Calculated properties

At the r²SCAN+rVV10//rev-vdW-DF2 level, Al(CH3CH(CH2)CH3)3 adsorbed on Al-terminated RuAl(100) precovered with 1.9 acac per nm² (1.61 nm² cell, acac: acetylacetonate) (remark: the same calculation in rev-vdW-DF2 missed its lab check on clean surfaces; it binds differently on the clean surface) shows a change in adsorbate binding energy from the clean surface (positive = weakened, negative = strengthened) of 0.08 eV.

According to RPBE//rev-vdW-DF2, O_ad on acac/Mo(321) with an acac areal density of 1.8 nm⁻² (1.67 nm² cell, acac: acetylacetonate) (remark: the same calculation in rev-vdW-DF2 missed its lab check on clean surfaces; the layer has a lower arrangement that the search missed; the clean surface's cell may differ in width) has a change in adsorbate binding energy from the clean surface (positive = weakened, negative = strengthened) of -0.12 eV.

According to optB88-vdW//rev-vdW-DF2, SiH$_{3}$CH$_{3}$/NiSi(111) (Ni/Si termination, acac precoverage 1.9 × 10¹⁴ cm⁻²) (1.54 nm² cell, acac: acetylacetonate) (remark: the same calculation in rev-vdW-DF2 missed its lab check on clean surfaces; the clean surface's cell may differ in width) has a change in adsorbate binding energy from the clean surface (positive = weakened, negative = strengthened) of -0.09 eV.

According to RPBE//rev-vdW-DF2, TaI$_{5}$ on the N(CH$_{3}$)$_{2}$-modified TaSi$_{2}$(10$\bar{1}$2) slab (silicon termination, initial N(CH$_{3}$)$_{2}$ surface density 3.9 per nm²) (1.53 nm² surface supercell) (remark: the same calculation in rev-vdW-DF2 missed its lab check on clean surfaces; an adsorbed state may be short-lived; it may split as it lands; it binds differently on the clean surface) has a change in adsorbate binding energy from the clean surface (positive = weakened, negative = strengthened) of 0.86 eV.

At the optB88-vdW//rev-vdW-DF2 level, SiH$_{2}$Cl$_{2}$ adsorbed on Si-terminated Mo$_{3}$Si(110) precovered with 17.7 Mo per nm² (1.35 nm² surface supercell) (remark: the same calculation in rev-vdW-DF2 missed its lab check on clean surfaces; an adsorbed state may be short-lived; it may split as it lands; it binds differently on the clean surface) shows a change in adsorbate binding energy from the clean surface (positive = weakened, negative = strengthened) of 0.19 eV.

According to r²SCAN+rVV10//rev-vdW-DF2, SiHI$_{2}$ adsorbed on Ni-terminated δ-Ni$_{2}$Si(100) (axes b < a < c) precovered with 5.7 Cl per nm² (1.05 nm² surface supercell) (remark: the same calculation in rev-vdW-DF2 missed its lab check on clean surfaces; an adsorbed state may be short-lived) has a change in adsorbate binding energy from the clean surface (positive = weakened, negative = strengthened) of 0.91 eV.

At the rev-vdW-DF2 level, Si$_{3}$H$_{8}$ on the N(CH$_{3}$)$_{2}$-modified NbSi$_{2}$(10$\bar{1}$2) slab (silicon termination, initial N(CH$_{3}$)$_{2}$ surface density 3.9 per nm²) (1.53 nm² surface supercell) (remark: this method missed its lab check on clean surfaces; an adsorbed state may be short-lived; it may split as it lands; it binds differently on the clean surface) shows a change in adsorbate binding energy from the clean surface (positive = weakened, negative = strengthened) of 1.09 eV.

At the optB88-vdW//rev-vdW-DF2 level, HCO_ad on the ruthenium (0001) facet already bearing Cp ligands at a surface density of 1.3 nm⁻² (1.59 nm² surface supercell) (remark: the same calculation in rev-vdW-DF2 missed its lab check on clean surfaces; an adsorbed state may be short-lived; the clean surface's cell may differ in width) shows a change in adsorbate binding energy from the clean surface (positive = weakened, negative = strengthened) of -0.06 eV.